{"compound": "HfSi", "space_group": "Pnma", "system": "Hf-Si divacancy", "method": "PBEsol + transition-state theory with r2SCAN vibrations", "remark": "the same calculation in r2SCAN missed its lab check on diffusion in compounds", "log₁₀ of the defect's own diffusivity parallel to b (cm²/s, not multiplied by defect concentration) at 300 °C": -16.2}
{"compound": "Al adatom on Al/Y-terminated D019 Al3Y(0001)", "system": "unreconstructed surface", "method": "RPBE + transition-state theory with r2SCAN vibrations", "remark": "the same calculation in r2SCAN missed its lab check on pure metals' adatoms; this ideal face wouldn't be stable in equilibrium", "log10 of the surface-defect hopping diffusivity in cm²/s at 300 °C": -6.9}
{"compound": "single Cu adatom on the Al-terminated C2/m CuAl(11-1) surface", "system": "most stable displacive 1×1 reconstruction found, indexed in the β = 125° cell", "method": "r2SCAN + transition-state theory with r2SCAN vibrations", "remark": "this method missed its lab check on pure metals' adatoms; its lowest form is Cu on Al's site plus Al adatom; a lower form of the defect may exist; this form of the face wouldn't be stable in equilibrium; the path runs obliquely to this direction", "lg D_defect (D in cm²/s, 300 °C, along [1-10])": -7.8, "log10 of the surface diffusion coefficient for mass transport times layer thickness, δD_s in cm³/s, at 100 °C along [1-10] for the stoichiometric crystal": -26.1, "log10 of the surface diffusion coefficient for mass transport times layer thickness, δD_s in cm³/s, at 300 °C along [1-10] for the stoichiometric crystal": -20.5, "log10 of the surface diffusion coefficient for mass transport times layer thickness, δD_s in cm³/s, at 400 °C along [1-10] for the stoichiometric crystal": -19.0}
{"compound": "ZrAl", "space_group": "Cmcm", "system": "vacant Zr site", "method": "PBEsol + transition-state theory with r2SCAN vibrations", "remark": "the same calculation in r2SCAN missed its lab check on diffusion in compounds; its lowest form is Al vacancy plus Al on Zr's site", "log10(D_defect,c / cm² s⁻¹) at 300 °C": -16.7}